Simulation summary

D019 WIr3 was studied in DFT-r2SCAN, where its root-mean-square band velocity at E_F equals 5.10 10⁵ m/s, its intraband plasma frequency for a-axis polarisation equals 4.84 eV, its b-axis plasma energy ħω_p equals 4.84 eV and its plasma frequency ω_p along c equals 5.26 eV.
Within DFT-r2SCAN, a (010)-oriented surface of NaSbO2 [C2/c] is found to have a specific surface energy of 0.12 J/m².